According to HSE06 hybrid DFT, N substituting for O near the SiO2/Al0.25Ga0.75N interfaces on both polar faces (1.2 Å into the amorphous SiO2 from interface 2, the N face, (000-1), of Al0.25Ga0.75N against SiO2, at a site bonded to 2 Si) (remark: one site in one model; shallow levels aren't counted; includes a wider rearrangement of the stack) has a stable defect charge at EF − EV = 0, with EV that of Al0.25Ga0.75N of 2 e and a stable charge state for the Fermi level at the Al0.25Ga0.75N conduction band minimum of -1 e.